DFT results

## AcMgNi4 [F-43m]
r²SCAN results
D_calc: 8.67 g/cc
ΔE vs. competing phases: 69 meV/atom
cohesive energy: 4.09 eV per atom
electronic density of states at the Fermi level N(EF): 0.67 per eV per atom

## rhombohedral Nb₃C₂O₂ [R3̄m, rhombohedral]
r²SCAN results
D_calc: 6.78 g/cc
ΔE vs. competing phases: 113 meV/atom
cohesive energy: 7.19 eV per atom
electronic density of states at the Fermi level N(EF): 0.47 per eV per atom

## monoclinic Cu₅Hg₂Ga₅Cl₂₄ [P2, monoclinic]
r²SCAN results
D_calc: 3.41 g/cc
ΔE vs. competing phases: 43 meV/atom
cohesive energy: 2.82 eV per atom

## tetragonal Ba₂FeTiO₆ [P4/mmm, tetragonal]
r²SCAN+U results
D_calc: 6.24 g/cc
ΔE vs. competing phases: 35 meV/atom
electronic density of states at the Fermi level N(EF): 0.09 per eV per atom

## NaNO2 [Imm2]
r²SCAN results
D_calc: 2.21 g/cc
ΔE vs. competing phases: 29 meV/atom
cohesive energy: 3.82 eV per atom
experimental value: density 2.168 g/cm³ (β, 298 K)

## rhombohedral rubidium lead fluoride [R3c, rhombohedral]
LDA results
D_calc: 6.12 g/cc

## ZrTcSi [P-62m]
PBEsol results
D_calc: 7.66 g/cc
electronic density of states at the Fermi level N(EF): 0.31 per eV per atom

## hexagonal Ba₂ScGaO₅ [P6₃/mmc, hexagonal]
r²SCAN results
D_calc: 5.28 g/cc
cohesive energy: 5.80 eV per atom

## 2H-tantalum disulfide
rev-vdW-DF2 results
D_calc: 7.10 g/cc
electronic density of states at the Fermi level N(EF): 0.79 per eV per atom
experimental value: density 6.86 g/cm³ (hexagonal)

## Pt2In2Sn [P63/mmc]
r²SCAN results
D_calc: 11.53 g/cc
ΔE vs. competing phases: 50 meV/atom
cohesive energy: 4.44 eV per atom
electronic density of states at the Fermi level N(EF): 0.31 per eV per atom

## tetragonal SrPbO₂F₂ [P4̄m2, tetragonal]
r²SCAN results
D_calc: 6.89 g/cc
cohesive energy: 4.42 eV per atom

## cubic BaLaAu₂ [Fm3̄m, cubic]
PBE results
D_calc: 9.49 g/cc
ΔE vs. competing phases: 120 meV/atom
cohesive energy: 3.72 eV per atom
electronic density of states at the Fermi level N(EF): 0.97 per eV per atom